Q: What does r2SCAN+rVV10 give for a short-circuited W(110)/wurtzite AlN(0001)/W(110) capacitor (8 cation planes thick, bcc W strained to fit the film, abrupt single-domain model, polarized from bottom to top, with one N vacancy in the layer of cation plane 4 from the bottom, one per 42 Å², neutral cell) (remark: not checked against measurements)?
A: The vacancy–Al NN distance in the optimized structure is 1.91 Å.